the study of a defect (r2SCAN, against HSE06's band edges) predicts that Co_{Si} in δ′-SrSiO3 (P21/c) has a defect's formation energy in mid-gap, under the growth that favours it of 0.48 eV. the study of a defect (r2SCAN, against HSE06's band edges) predicts that interstitial Ni in Pb3O4 (P42/mbc) has a defect's formation energy in mid-gap, under the growth that favours it of 2.50 eV and an interstitial's formation energy in mid-gap, from its element of 0.77 eV. the study of a defect (r2SCAN, against HSE06's band edges) gives S_{N} in sinoite (Si2ON2) a defect's formation energy in mid-gap, under the growth that favours it of 2.65 eV. the study of a defect (r2SCAN+rVV10, against HSE06's band edges) predicts that Al_{i} in tetragonal GaGe2Sb (I-42d) has a defect's formation energy in mid-gap, under the growth that favours it of 2.39 eV and an interstitial's formation energy in mid-gap, from its element of 2.33 eV. the study of a defect (r2SCAN+rVV10, against HSE06's band edges) gives interstitial O in BiIn3S4 (Cc) a defect's formation energy in mid-gap, under the growth that favours it of 0.54 eV and an interstitial's formation energy in mid-gap, from its element of -2.36 eV. the study of a defect (r2SCAN, against HSE06's band edges) gives interstitial O in Sr3Ga4O9 (P-1) a defect's formation energy in mid-gap, under the growth that favours it of 1.73 eV and an interstitial's formation energy in mid-gap, from its element of 0.63 eV. the study of a defect (r2SCAN, against HSE06's band edges, with one trapped carrier's self-interaction removed) predicts that Hg on In's site in In4GeS4 (Pa-3) has a defect's formation energy in mid-gap, under the growth that favours it of 1.26 eV. the study of a defect (r2SCAN, against HSE06's band edges) gives a substitutional vanadium impurity at the tellurium site in rhombohedral Si19Te8 (R3c) a defect's formation energy in mid-gap, under the growth that favours it of 2.93 eV.